| Compound | Symmetry | Functional | Bulk modulus [GPa] |
|---|---|---|---|
| HfTi₂N₃ | Immm | PBEsol | 287 |
| YVSi2 | Pmc21 | SevenNet-l3i5 (machine-learned potential) | 100 |
| GeSi₄C | P3m1 | PET-MAD-S 1.6 (machine-learned potential) | 98 |
| Au₆CdZrS₆ | R3 | MACE-MPA-0+D3(BJ) (machine-learned potential) | 32 |